Computed values

| Compound | Case | Theory | Remark | Free-surface segregation energy from a substitutional site in bulk Mo (negative if bound) (solute left where the cleavage finds it) [eV] |
|---|---|---|---|---|
| Pt at the bcc Mo Σ9 (114)[11̄0] symmetric tilt GB | one solute per 0.84 nm² of boundary area | r²SCAN | not checked against measurements | -1.73 |